Computed values

CGeSi₂ (R3m), neutral interstitial Ge, 28-atom cell
functional: AM05
D(E) averaged from about 0.4 eV below to about 0.4 eV above E_F: 0.202 states/eV per atom

Au₄BiIn₇ (Amm2), Sn replacing In (site 5 of 5), 7.14% Sn
functional: DFT-PBE
D(E) averaged from about 0.4 eV below to about 0.4 eV above E_F: 0.379 states/eV per atom

NbSe₄W (P-6m2), Mo replacing W, 1 in 4
functional: GFN1-xTB (tight binding)
D(E) averaged from about 0.4 eV below to about 0.4 eV above E_F: 0.548 states/eV per atom

MoNbSSe₃ (P3m1), In replacing Mo (next to 6 Se), 1 in 6
functional: rev-vdW-DF2
D(E) averaged from about 0.4 eV below to about 0.4 eV above E_F: 0.562 states/eV per atom

Ta2NbC3 (P-3m1)
functional: DFT-PBE
D(E) averaged from about 0.4 eV below to about 0.4 eV above E_F: 0.339 states/eV per atom

lautite (AsCuS), Zn replacing Cu, 25% Zn
functional: DFT-r2SCAN
D(E) averaged from about 0.4 eV below to about 0.4 eV above E_F: 0.102 states/eV per atom

CrHf₂N₃ (P-3m1)
functional: PW91
D(E) averaged from about 0.4 eV below to about 0.4 eV above E_F: 0.321 states/eV per atom
spin polarization near E_F: -12.94 %
largest local spin magnetic moment μ_spin: 1.930 μ_B

zeta′-Au₅Sn, Pd replacing Au (next to 10 Au and 2 Sn), 20% Pd
functional: DFT-PBE
D(E) averaged from about 0.4 eV below to about 0.4 eV above E_F: 0.340 states/eV per atom

TaMoS4 (P-6m2), W substituting for Mo, under +1% of biaxial strain in the (0001) plane, 1 in 4
functional: PBE+D3(BJ)
D(E) averaged from about 0.4 eV below to about 0.4 eV above E_F: 0.334 states/eV per atom

GeNi₄Si (Pmn2₁)
functional: DFT-PBEsol
D(E) averaged from about 0.4 eV below to about 0.4 eV above E_F: 0.434 states/eV per atom

Ba₂OS₅Ti₂ (I4/mmm)
functional: TPSS
D(E) averaged from about 0.4 eV below to about 0.4 eV above E_F: 0.238 states/eV per atom

C₃HfNZr₃ (Amm2)
functional: optB88-vdW
D(E) averaged from about 0.4 eV below to about 0.4 eV above E_F: 0.195 states/eV per atom
energy of mixing ΔE_mix (reference states: HfZr₃N₄ and HfZr₃C₄, both in space group Cmmm): -42.29 meV/atom

Ga₄In₂PSb₅ (Pm), neutral Sb-on-In antisite (next to 1 P and 3 Sb), 24-atom cell
functional: DFT-PBEsol
D(E) averaged from about 0.4 eV below to about 0.4 eV above E_F: 0.167 states/eV per atom

TiCr3Al2C2 (P3m1)
functional: DFT-r2SCAN
D(E) averaged from about 0.4 eV below to about 0.4 eV above E_F: 0.634 states/eV per atom

AlB₂Cr₂ (Cmmm), Ga replacing Al, under +1% of biaxial strain in the (100) plane (on the ordered crystal's own axes), 1 in 5
functional: DFT-r2SCAN
D(E) averaged from about 0.4 eV below to about 0.4 eV above E_F: 0.532 states/eV per atom

La3Rh3SnSb2 (Amm2)
functional: DFT-PBEsol
D(E) averaged from about 0.4 eV below to about 0.4 eV above E_F: 0.370 states/eV per atom
energy of mixing ΔE_mix (reference states: LaRhSn and LaRhSb, both in space group P-62m): -22.48 meV/atom